Calculated properties

Mo (molybdenum) (space group Im3̄m, #229), Mn(Mo) defect by DFT (PBEsol) (remark: a doubtful electronic state; it may have changed its form; this method missed its lab check) → formation energy shift under -2% in-plane biaxial strain on (110) -154 meV